Calculated properties

formula, symmetry, system, theory, HSE06 frequency of the strongest IR mode between 50 and 130 cm⁻¹ [cm⁻¹], HSE06 band strength of the strongest infrared absorption between 50 and 130 cm⁻¹ [km/mol per formula unit], "ΣI_IR/V (50–130 cm⁻¹, HSE06) [km/mol per Å³]", "IR intensity ratio I_peak/ΣI (strongest line within 50–130 cm⁻¹ over all lines in the full spectrum, HSE06) [%]", ω_max(Γ) in HSE06 without LO-TO splitting [cm⁻¹]
Ta2SnCoO8, Cmmm, window: 50 130, HSE, 78, 1005, 7.21, 7, 839